{"compound": "V2MoO6 (vanadium molybdenum oxide)", "space_group": "P4_2/mnm, tetragonal", "method": "PET-OMat-S (machine-learned potential)", "remark": "doubtful: it relaxed to a cell whose proportions differ from the given one's by over 8%", "volume [Å³/atom]": 10.8}
{"compound": "PdNiAgIn2", "space_group": "P3m1", "method": "HSE06", "volume [Å³/atom]": 18.2}